Simulation summary

PdY2Se (space group Cmcm) | DFT (r2SCAN) | atomic volume: 23.4 Å³/atom
TlBi4In7S18 (space group Pm), neutral S vacancy | DFT (r2SCAN) | ΔM_tot per vacancy: 0.00 μ_B
LiBiO3 (space group R-3) | r2SCAN+rVV10 | total magnetic moment per atom: 0.00 Bohr magnetons per atom
Ta2NaKO6 (space group Fm-3m), (110) face | DFT (r2SCAN) | γ_surf: 1.34 J/m²